Computed values

According to optB88-vdW//rev-vdW-DF2, the elementary step CH3* → CH2* + H* at the Al/Sc-terminated (111) surface of Al3Sc (remark: not checked against measurements) has a reaction energy (each species adsorbed separately) of -0.34 eV.

According to r2SCAN+rVV10//rev-vdW-DF2, the reaction SiH4* → SiH3* + H* on Si-terminated Mo5Si3(110) (remark: not checked against measurements) has a reaction energy (each species adsorbed separately) of -0.73 eV.

At the rev-vdW-DF2 level, CH3CHCH2* dissociation to CH3CCH2* and H* on the Mo/N termination of β-Mo2N(001) (remark: not checked against measurements) shows a reaction energy (each species adsorbed separately) of -0.13 eV.

According to rev-vdW-DF2//r2SCAN+rVV10, the reaction N-H* + MoCl5 → N-MoCl4* + HCl at a full inhibitor layer of 1,2-ethanedithiol (bound by ethanedithiol + NH2* → C2H5S2* + NH3; 3.4 per nm²), less one molecule per cell, on amorphous Si3N4, surface groups: 4.3 NH2/nm² + 4.3 NH/nm² (1.16 nm² cell) (remark: not checked against measurements; its edge-sharing tetrahedra may be unusually reactive; one patch of a glass that a learned potential made; the reference layer relaxed to a lower form; the separated products may be too high; the slab has a lower form) has a reaction energy (from the separated reactants to the separated products) of 0.11 eV.

According to optB88-vdW//rev-vdW-DF2, the reaction acac* + CH3OH* → Hacac* + CH3O* on Rh(111) (Hacac: acetylacetone (enol), acac: acetylacetonate) (remark: not checked against measurements) has a reaction energy (each species adsorbed separately) of -0.05 eV.

At the rev-vdW-DF2//r2SCAN+rVV10 level, the reaction [C2H3N3]* + Ru(tmm)(CO)3 → [C2H3N3]Ru(tmm)(CO)2* + CO (Ru(tmm)(CO)3 = tricarbonyl(trimethylenemethane)ruthenium) at a full inhibitor layer of 1,2,4-triazole (bound by triazole → C2H3N3*; 3.8 per nm²), less one molecule per cell, on bare Ru(0001) (1.57 nm² cell) (remark: not checked against measurements) shows a reaction energy (from the separated reactants to the adsorbed products) of -2.85 eV.

According to r2SCAN+rVV10, the reaction Si-F + HF → Si-F + HF of one molecule with one Si-F bond in 7 at.% F-doped silica glass (SiOF) modeled as Si36F8O68 (at one 1.58 Å bond picked as typical, with the attacked Si bonded to F at 1.58, O at 1.60, O at 1.61 and O at 1.61 Å, and the leaving F to 1 Si) (remark: this method missed its lab check on reaction energies; the glass is a bond-switching model; an exchange, so it measures only a rearrangement of the glass) has a reaction energy (from the free gas and the empty glass, with the by-product removed to the gas, negative if favourable) of 0.00 eV.

According to optB88-vdW//r2SCAN+rVV10, the reaction O-H* + Zr(NMe2)4 → O-Zr(NMe2)3* + HNMe2 (Zr(NMe2)4 = tetrakis(dimethylamido)zirconium) at a full inhibitor layer of (dimethylamino)trimethylsilane (bound by SiMe3(NMe2) + H* → SiC3H9* + C2H7N; 3.0 per nm²), less one molecule per cell, on hydroxylated monoclinic ZrO2(-111) facet bearing 4.5 bridging OH groups per square nanometer (1.33 nm² cell) (remark: not checked against measurements) has a reaction energy (from the separated reactants to the adsorbed products) of -1.95 eV and a reaction energy (from the separated reactants to the separated products) of -1.17 eV.

At the rev-vdW-DF2 level, the elementary step AlH(CH2CHCH2)* → Al(CH2CHCH2)* + H* at the Al/Rh-terminated (110) surface of RhAl (remark: this method puts whole depositions too far uphill) shows a reaction energy (each species adsorbed separately) of -0.08 eV.

According to optB88-vdW//rev-vdW-DF2, *CH3CHCH2 → *CH2CHCH2 + *H over Mo(321) (remark: not checked against measurements) has a reaction energy (each species adsorbed separately) of -0.83 eV.

At the rev-vdW-DF2//r2SCAN+rVV10 level, the reaction [C6H13S]* + Hf(NMe2)4 → NMe2* + [C6H13S]Hf(NMe2)3 (Hf(NMe2)4 = tetrakis(dimethylamido)hafnium) at a full inhibitor layer of hexanethiol (bound by HexSH + OH* → C6H13S* + H2O; 4.2 per nm²), less one molecule per cell, on amorphous HfO2 with 6.7 OH/nm² (1.19 nm² cell) (remark: not checked against measurements; in the adsorbed product the ligand only bridges to the surface; one patch of a glass that a learned potential made) shows a reaction energy (from the separated reactants to the adsorbed products) of 0.49 eV.

At the rev-vdW-DF2 level, Al(CH3CH(CH2)CH3)F(ad) dissociation to AlF(ad) + CH3CH(CH2)CH3(ad) over Al3Ta(110) with Al termination (remark: this method puts whole depositions too far uphill) shows a reaction energy (each species adsorbed separately) of 0.82 eV.

At the rev-vdW-DF2//r2SCAN+rVV10 level, the reaction Sc (adatom) + Ga (top layer) → Sc (top layer) + Ga (adatom) (an adatom's exchange into the top layer) on bare GaN(10-10) surface (1.32 nm² cell) (remark: not checked against measurements) shows a reaction energy of -1.56 eV and a reaction energy (to the product, at the best site found) of -1.63 eV.

According to optB88-vdW//r2SCAN+rVV10, the reaction N-H* + HfCl4 → N-HfCl3* + HCl on θ-TaN(0001), with a full layer of NH in the places of the next N (0.89 nm² cell) (remark: not checked against measurements; its electronic state is in doubt) has a reaction energy (from the separated reactants to the adsorbed products) of -1.35 eV, a reaction energy (from the separated reactants to the separated products) of -0.89 eV and a desorption energy of the gaseous product of 0.46 eV.

At the rev-vdW-DF2 level, SiBr2Cl* → SiBrCl* + Br* on the Si-terminated TaSi2(10-12) surface (remark: not checked against measurements) shows a reaction energy (each species adsorbed separately) of -0.28 eV.

According to r2SCAN+rVV10, the reaction Si-O + HCl → Si-Cl + H-O of one molecule with one Si-O bond in H-free amorphous silicon oxycarbide with 9 at.% C (Si42C10O64 model) (lowest found in a search over such bonds) (remark: this method missed its lab check on reaction energies; the glass is a bond-switching model) has a reaction energy (from the free gas and the empty glass, negative if favourable) of -1.05 eV.